DFT results

formula; symmetry; theory; result
orthorhombic Mn6Co5Ge; No. 65; DFT-r2SCAN; "mean Bader basin volume V_Bader of Mn 10.9 Å^3; mean Bader basin volume V_Bader of Co 12.8 Å^3; mean Bader basin volume V_Bader of Ge 16.0 Å^3"
triclinic Na2BiAuCl6; No. 1; r2SCAN+rVV10; "mean Bader basin volume V_Bader of Na 9.2 Å^3; mean Bader basin volume V_Bader of Bi 20.6 Å^3; mean Bader basin volume V_Bader of Au 29.1 Å^3; mean Bader basin volume V_Bader of Cl 32.7 Å^3"
monoclinic Cu3POSe3; No. 8; DFT-r2SCAN; "mean Bader basin volume V_Bader of Cu 15.1 Å^3; mean Bader basin volume V_Bader of P 12.0 Å^3; mean Bader basin volume V_Bader of O 16.3 Å^3; mean Bader basin volume V_Bader of Se 25.8 Å^3"
PbH2F6; C2/c; r2SCAN+rVV10; "mean Bader basin volume V_Bader of Pb 12.4 Å^3; mean Bader basin volume V_Bader of H 0.9 Å^3; mean Bader basin volume V_Bader of F 13.9 Å^3"